1. AlCsCl4 in Pnma: PBEsol+D3(BJ) computed largest gap near E_F 5.507 eV, computed energy of the lowest unoccupied state relative to the highest occupied state 5.507 eV
2. Fe3PtNi2 in P4/mmm, (110) surface, 3.6 Å film: r2SCAN work function Φ 4.72 eV
3. Ti10Si7 in P-31m, arsenic atom occupying a silicon lattice site (As_Si) (12-fold site), substituted fraction x = 1/14: LDA (remark: doubtful: it includes the strain energy of another functional's geometry) substitutional energy -0.63 eV
4. Na2ScSbTe4 in P2/m, Ti substituting for Sb, 1 in 4: LDA total magnetic moment per cell 0.997 μ_B, maximum spin magnetic moment on a single atom 0.823 μ_B